Computed values

| compound | symmetry | method | remark | formation energy [eV per atom] |
|---|---|---|---|---|
| TiSiO4 | P-421m | WC | doubtful: it includes the strain energy of another functional's geometry | -2.8 |
| Hf3N6Nb2W | Cmmm | PET-OMat-S (machine-learned potential) | - | -1.2 |
| AlZn | P4/mmm | r²SCAN | - | 0.1 |
| CrMoSi2 | P21 | r²SCAN | doubtful: it includes the strain energy of another functional's geometry | -0.2 |
| Co3Fe | Pmmm | PET-OMat-S (machine-learned potential) | - | 0.0 |
| ZrMoCo6 | Pmm2 | PBEsol | doubtful: it includes the strain energy of another functional's geometry | -0.1 |
| Ba2MoS6Ti | P-3m1 | MACE-MPA-0 (machine-learned potential) | - | -1.4 |
| HgSb3 | I4/mmm | PBE | - | 0.2 |